Simulation summary

CuTi4Al5 (P4/mmm) / PET-MAD-S 1.6 (machine-learned potential) (remark: without LO-TO splitting) / highest Γ-point phonon frequency: 327 cm-1